Simulation summary

compound	symmetry	system	theory	remark	result
HgLa2O2	I4/mmm	-	r²SCAN	-	magnetization M 0.00 μB per atom
Ga9Ge2SiBiAs5	P3m1	-	r²SCAN	-	E_form -0.18 eV atom⁻¹
Ti3O5	C2/m	(010) face	r²SCAN	-	work function 3.19 eV
MoTa7Si16	P222	-	r²SCAN	-	volume per atom 14.4 Å^3/atom
ZrHfSc3CN4	I4mm	-	r²SCAN	-	computed band gap 0.00 eV
AlCeCaO4	I4mm	-	r2SCAN+U	the magnetic order is undecided	highest magnetic moment on any atom 0.93 Bohr magnetons; saturation magnetisation μ_0M_s 0.14 T; energy gain of the FM state over the most stable alternative spin configuration 0.0 meV per magnetic atom
LaNi2SbP	P4/nmm	(112) surface, no spin	r²SCAN	-	surface energy γ 1.13 J/m2
TaCu2CsTe2S2	Ama2	-	a learned potential, on slabs that it relaxed and DFT didn't	-	mean surface energy γ of the equilibrium morphology (slabs relaxed by ML force field, not by DFT) 0.35 J/m2; area fraction of the dominant facet family in the Wulff shape (MLIP-relaxed slabs, no DFT relaxation) 37 %; flatness of the Wulff polyhedron based on surface slabs relaxed only with a machine-learned force field 1.72; Wulff shape elongation (MLIP-relaxed slabs, no DFT relaxation) 1.38; Wulff particle sphericity Ψ (surface slabs relaxed by a machine-learning force field, not DFT) 0.85
Ga2Ir5Ba2	R-3m	(10-17) face	r²SCAN	-	surface energy γ 1.20 J/m2
TaBa3F11	Fmmm	-	r2SCAN+rVV10	-	E_form -4.02 eV atom⁻¹
Na4B3H12Br	P2/c	-	r2SCAN+rVV10	-	E_form -0.53 eV atom⁻¹
Li3Hf9Ni3Pd5PtAl3Sn6	Cm	-	HSE	-	computed E_gap with SO coupling 0.71 eV
Na3Li3Sb2	P-4m2	-	r2SCAN+rVV10	-	G 21 GPa; Young modulus 50 GPa
W2Zr3Si3C	P6_3/mcm	-	r²SCAN	-	bulk modulus B 205 GPa
NiLiSb	F-43m	-	r2SCAN+rVV10	-	E_form -0.35 eV atom⁻¹
ordered Rb0.5Li0.5O	Pnma	-	r²SCAN	-	bulk modulus B 44 GPa